Computed values

Task: estimate the r²SCAN result for LaCu2Ge2 (I4/mmm).
Answer: density of states within about 0.2 eV of the Fermi level 0.278 states/eV per atom

Task: estimate the r²SCAN+SOC result for hexagonal SnAgMg (P6₃/mmc) (remark: doubtful).
Answer: density of states within about 0.2 eV of the Fermi level 0.436 states/eV per atom

Q: What does AM05 give for tetragonal AlCu₂Pt (I4̄m2)?
A: The density of states within about 0.2 eV of the Fermi level is 0.334 states/eV per atom and the mean Fermi velocity is 7.906 10⁵ m/s.

Q: What does HSEsol+SOC give for SrPt3Sn2 (P6/mmm)?
A: The density of states within about 0.2 eV of the Fermi level is 0.449 states/eV per atom.

Task: estimate the r²SCAN result for tetragonal AlOsMn (P4/nmm) (+1% uniaxial strain along [100]).
Answer: density of states within about 0.2 eV of the Fermi level 0.829 states/eV per atom, energy relative to the unstrained cell 1.061 meV/atom and uniaxial stress, positive in tension 2.657 GPa

Task: estimate the LDA (VWN) result for PtAg3 (Pm-3m) (-1% biaxial strain in the (111) plane).
Answer: density of states within about 0.2 eV of the Fermi level 0.328 states/eV per atom and mean Fermi velocity 8.535 10⁵ m/s

Q: What does HSE12s give for triclinic AgCaI₅Br (P1)?
A: The density of states within about 0.2 eV of the Fermi level is 0.346 states/eV per atom.

Task: estimate the rSCAN result for monoclinic PbSi₃C₃Sn (Pm).
Answer: density of states within about 0.2 eV of the Fermi level 0.287 states/eV per atom

Q: What does rev-vdW-DF2 give for hexagonal Zn₂PtRhTi₂ (P6̄m2)?
A: The density of states within about 0.2 eV of the Fermi level is 0.879 states/eV per atom.

Q: What does PBEsol give for AgCu2I4 (P-42m)?
A: The density of states within about 0.2 eV of the Fermi level is 0.704 states/eV per atom, the shear modulus (Hill average) is 8.40 GPa, the Young's modulus (Hill average) is 22.62 GPa, the elastic constant C11 is 34.10 GPa, the elastic constant C12 is 23.72 GPa and the elastic constant C13 is 20.17 GPa.

Q: What does TPSS give for tetragonal Pd₂Ti (I4/mmm)?
A: The density of states within about 0.2 eV of the Fermi level is 0.698 states/eV per atom and the mean Fermi velocity is 3.145 10⁵ m/s.

Q: What does PBEsol give for Hf2NbC3 (P-3m1) (-0.8% uniaxial strain along [0001])?
A: The density of states within about 0.2 eV of the Fermi level is 0.265 states/eV per atom, the energy relative to the unstrained cell is 1.057 meV/atom and the uniaxial stress, positive in tension is -3.683 GPa.

Task: estimate the PBEsol+SOC result for tetragonal TiRuHfSi₂ (I4̄m2) (on the lattice of HfRuNiSi2).
Answer: density of states within about 0.2 eV of the Fermi level 0.517 states/eV per atom

Task: estimate the HSE06 result for hexagonal Ni₂GeSb (P6̄m2) (remark: doubtful).
Answer: density of states within about 0.2 eV of the Fermi level 0.287 states/eV per atom

Q: What does OFR2 give for MoPt (Pmma) (+0.5% uniaxial strain along [001])?
A: The density of states within about 0.2 eV of the Fermi level is 0.702 states/eV per atom, the mean Fermi velocity is 3.822 10⁵ m/s, the energy relative to the unstrained cell is 0.400 meV/atom and the uniaxial stress, positive in tension is 2.075 GPa.

Task: estimate the PBEsol result for tetragonal CuPdHfSi₂ (I4̄m2).
Answer: density of states within about 0.2 eV of the Fermi level 0.266 states/eV per atom, shear modulus (Hill average) 69.65 GPa, Young's modulus (Hill average) 184.3 GPa, elastic constant C11 223.1 GPa, elastic constant C12 141.0 GPa and elastic constant C13 141.2 GPa

Q: What does SCAN+rVV10 give for MnNiPdSe6 (P312) (remark: not the ground state)?
A: The density of states within about 0.2 eV of the Fermi level is 0.292 states/eV per atom, the spin polarisation near the Fermi level is 39.16 % and the largest spin moment on one atom is 3.254 μB.

Q: What does r²SCAN+D3(BJ) give for orthorhombic MoTa₂Nb₃ (Amm2)?
A: The density of states within about 0.2 eV of the Fermi level is 1.107 states/eV per atom.

Q: What does HISS give for orthorhombic VSnGe₂ (Pmc2₁) (remark: doubtful)?
A: The density of states within about 0.2 eV of the Fermi level is 0.424 states/eV per atom.

Task: estimate the HSE06 result for rhombohedral PtBa₂ (R3̄m).
Answer: density of states within about 0.2 eV of the Fermi level 0.432 states/eV per atom and mean Fermi velocity 4.789 10⁵ m/s

Task: estimate the rMS-RPBEl result for orthorhombic AgPdScY (Amm2).
Answer: density of states within about 0.2 eV of the Fermi level 0.652 states/eV per atom and mean Fermi velocity 3.970 10⁵ m/s

Q: What does HSE06 give for rhombohedral SnSb (tin antimonide) (R3m) (on the lattice of BiSb)?
A: The density of states within about 0.2 eV of the Fermi level is 0.462 states/eV per atom and the mean Fermi velocity is 9.992 10⁵ m/s.

Task: estimate the LDA result for trigonal TaVCSe₂ (P3m1).
Answer: density of states within about 0.2 eV of the Fermi level 0.203 states/eV per atom

Task: estimate the OFR2 result for Ta2Cu (P21/m).
Answer: density of states within about 0.2 eV of the Fermi level 0.942 states/eV per atom

Q: What does r²SCAN give for SrLa2Ag (P4mm)?
A: The density of states within about 0.2 eV of the Fermi level is 1.163 states/eV per atom, the Drude plasma energy (mean over directions) is 2.887 eV, the Drude plasma energy (in the basal plane) is 2.958 eV, the Drude plasma energy (along c) is 2.739 eV, the resistivity times mean free path, ρλ (mean over directions) is 20.57 10⁻¹⁶ Ω m² and the resistivity times mean free path, ρλ (in the basal plane) is 19.02 10⁻¹⁶ Ω m².

Q: What does HSE06 give for MgVGe (P4/nmm) (at 2 GPa)?
A: The density of states within about 0.2 eV of the Fermi level is 0.431 states/eV per atom.

Q: What does HSE06 give for tetragonal Rh₂IrHf (P4/mmm)?
A: The density of states within about 0.2 eV of the Fermi level is 0.518 states/eV per atom and the mean Fermi velocity is 6.350 10⁵ m/s.

Q: What does r²SCAN give for Ag2CdVS2Te2 (Fmm2)?
A: The density of states within about 0.2 eV of the Fermi level is 0.221 states/eV per atom, the spin polarisation near the Fermi level is 52.32 % and the largest spin moment on one atom is 1.270 μB.

Q: What does PBEsol give for B19 RhMo?
A: The density of states within about 0.2 eV of the Fermi level is 0.771 states/eV per atom and the mean Fermi velocity is 5.168 10⁵ m/s.

Q: What does PBEsol give for tetragonal CuMoHf (P4/nmm)?
A: The density of states within about 0.2 eV of the Fermi level is 0.453 states/eV per atom.

Task: estimate the r²SCAN+SOC result for Y2AlSi2 (Immm).
Answer: density of states within about 0.2 eV of the Fermi level 0.448 states/eV per atom

Q: What does HSE06 give for tetragonal GaIrMg (I4mm)?
A: The density of states within about 0.2 eV of the Fermi level is 0.233 states/eV per atom and the mean Fermi velocity is 3.155 10⁵ m/s.